Simulation summary

Formula & Symmetry & System & Method & Remark & Result \\
\hline
InGa4As5 & No. 44 & +1% biaxial strain in the (001) plane & DFT (PBE) & - & longest In bond length in the first coordination shell 2.671 angstrom; strain perpendicular to the (001) plane -0.912 % \\
GeSn5N8 & No. 6 & - & optB88-vdW & - & V/N 16.4 Å3/atom \\
Ir4GeSi3 & No. 146 & - & MACE-MPA-0 (machine-learned potential) & - & VRH shear modulus G 94.41 GPa; Young's modulus E in the Hill approximation 253.9 GPa; second-order elastic constant C11 410.0 GPa; second-order elastic constant C12 206.1 GPa; second-order elastic constant C13 203.2 GPa; second-order elastic constant C33 403.7 GPa \\
WNbSb2 & P-6m2 & - & DFT (PBEsol) & doubtful: it includes the strain energy of another functional's geometry & ΔH_f 0.21 eV per atom \\